Calculated properties

Q: What does rev-vdW-DF2 give for orthorhombic Hg₂BeI₂Br₄ (C222, orthorhombic)?
A: The net magnetization is 0.0 μB per atom.

Q: What does DFT-HSE06 give for cubic La(HF₂)₃ (Pm-3, cubic)?
A: The net magnetization is 0.0 μB per atom.

Task: estimate the r2SCAN+rVV10 result for triclinic Hg₃Ta₂O₂F₈ (P1, triclinic).
Answer: net magnetization 0.0 μB per atom

Task: estimate the DFT-r2SCAN result for ThP2 (I4mm).
Answer: net magnetization 0.0 μB per atom

Q: What does r2SCAN+rVV10 give for orthorhombic Cu₂ZnSiTe₄ (Amm2, orthorhombic)?
A: The net magnetization is 0.0 μB per atom.

Task: estimate the rev-vdW-DF2 result for In2Si2Te3Se3 (R3).
Answer: net magnetization 0.0 μB per atom

Q: What does optB86b-vdW give for trigonal BiSnBr (P3m1, trigonal)?
A: The net magnetization is 0.0 μB per atom.

Task: estimate the r2SCAN+rVV10 result for Zn14As2S17 (Amm2).
Answer: net magnetization 0.0 μB per atom

Task: estimate the DFT-r2SCAN result for hexagonal WSi₂N₄ (P6₃/mmc, hexagonal).
Answer: net magnetization 0.0 μB per atom

Task: estimate the DFT-r2SCAN result for CsCl-type LuZn.
Answer: net magnetization 0.0 μB per atom

Task: estimate the DFT-r2SCAN result for orthorhombic HfTiN (Cmmm, orthorhombic).
Answer: net magnetization 0.0 μB per atom

Task: estimate the r2SCAN+rVV10 result for orthorhombic Ra₂SbTe₂F₃ (Aem2, orthorhombic).
Answer: net magnetization 0.0 μB per atom

Task: estimate the DFT-r2SCAN result for orthorhombic YNiGa₂ (Cmcm, orthorhombic).
Answer: net magnetization 0.0 μB per atom

Q: What does DFT-r2SCAN give for orthorhombic SrIn₂ (Imma, orthorhombic)?
A: The net magnetization is 0.0 μB per atom.

Task: estimate the DFT-r2SCAN result for V2Pd (Fmmm).
Answer: net magnetization 0.0 μB per atom

Task: estimate the DFT-r2SCAN result for orthorhombic LiTa₂N₃ (Immm, orthorhombic).
Answer: net magnetization 0.0 μB per atom

Q: What does DFT-PBE give for HfTa4N3 (R-3m)?
A: The net magnetization is 0.0 μB per atom.

Task: estimate the DFT-r2SCAN result for monoclinic KNa₂B₃O₆ (C2, monoclinic).
Answer: net magnetization 0.0 μB per atom

Task: estimate the r2SCAN+rVV10 result for trigonal BiSnSe (P-3m1, trigonal).
Answer: net magnetization 0.0 μB per atom

Q: What does DFT-r2SCAN give for monoclinic NaW₂O₆F (Cc, monoclinic)?
A: The net magnetization is 0.0 μB per atom.

Q: What does DFT-r2SCAN give for monoclinic NaTiVO₅ (Cc, monoclinic)?
A: The net magnetization is 0.0 μB per atom.

Q: What does DFT-HSE06 give for TaO2F (P-4m2)?
A: The net magnetization is 0.0 μB per atom.

Q: What does DFT-r2SCAN give for Zr5CSb3 (P63/mcm)?
A: The net magnetization is 0.0 μB per atom.

Task: estimate the DFT-r2SCAN result for hexagonal ZrNbTlC (P-6m2, hexagonal).
Answer: net magnetization 0.0 μB per atom

Q: What does DFT-r2SCAN give for orthorhombic LiSc₂NiC₄ (Immm, orthorhombic)?
A: The net magnetization is 0.0 μB per atom.

Task: estimate the r2SCAN+rVV10 result for monoclinic In₃AlSe₅S (Pm, monoclinic).
Answer: net magnetization 0.0 μB per atom

Task: estimate the DFT-r2SCAN result for trigonal Be₂TiN₂ (P-3m1, trigonal).
Answer: net magnetization 0.0 μB per atom

Q: What does DFT-r2SCAN give for tetragonal LiZr₂MoIn₂ (P4/mmm, tetragonal)?
A: The net magnetization is 0.0 μB per atom.

Q: What does DFT-r2SCAN give for cubic ThTc₂ (Fd-3m, cubic)?
A: The net magnetization is 0.4 μB per atom.

Task: estimate the DFT-r2SCAN result for Pd2Cd5Ga (I4/mcm).
Answer: net magnetization 0.0 μB per atom

Q: What does DFT-r2SCAN give for TiSb2O5 (C2/c)?
A: The net magnetization is 0.0 μB per atom.

Task: estimate the r2SCAN+rVV10 result for rhombohedral Sr₂Ga₂Se (R-3m, rhombohedral).
Answer: net magnetization 0.0 μB per atom